When CsZn2BO3Cl2 (space group R32) (-0.5% (0001) biaxial strain) is calculated with r2SCAN, the average volume per atom is 23.1 Å³/atom. We ran r2SCAN on BaRh3Sn2 (space group P6/mmm) (remark: doubtful: the k-mesh, or the interpolation on it, may be too coarse) and found that its density of electronic states g(E) within roughly 0.2 eV on either side of the Fermi level is 0.305 states/eV per atom.